| formula | symmetry | system | functional | remark | result |
|---|---|---|---|---|---|
| HfZrO4 | Pc | C on O's site next to La on Zr's site, polar orthorhombic phase, Hf and Zr in alternate (001) planes, charge 0, at a 3-fold site of O, C1 symmetry | RPBE at r²SCAN's lattice | - | C-O bond distance at the defect site 1.448 Å |
| pristine copper (111) substrate | - | C atom (in C4CoO4; bonded to O and Co; one of 2 alike) of reacted Co2(CO)8 (split into 2 × C4CoO4 (on Cu)), coverage 1.14 per nm² | r²SCAN+rVV10 | other products may be lower | C-O bond distance 1.14 Å; C-Co bond distance 1.74 Å; Δz above the uppermost heavy atom of the adsorbate-free surface 3.9 Å |
| bare 4H-SiC(11-20) | - | C atom (in C2H3O2; bonded to 2 O and C, and to C of the surface) of reacted acetic acid (split into C2H3O2 (on C and Si) and H (on C)), coverage 0.93 per nm² | r²SCAN+rVV10 | other products may be lower | C-O bond distance 1.43 Å; C–C bond length 1.51 Å; C–C bond distance to the substrate surface 1.60 Å; Δz above the uppermost heavy atom of the adsorbate-free surface 1.2 Å |
| monoclinic HfO₂ with a fluorinated (001) face carrying bridging fluorine at an areal density of 7.6 nm⁻² | - | C atom (bonded to O and 2 C) of intact adsorbed hexafluoroacetylacetone (enol), coverage 0.95 per nm² | r²SCAN+rVV10 | one of several forms of this termination; the surface is metastable, as it has a lower form; at best metastable, as a reacted form is lower | C-O bond distance 1.32 Å; minimum C–C bond length 1.34 Å; largest bond length d(C–C) 1.52 Å; Δz above the uppermost heavy atom of the adsorbate-free surface 1.7 Å |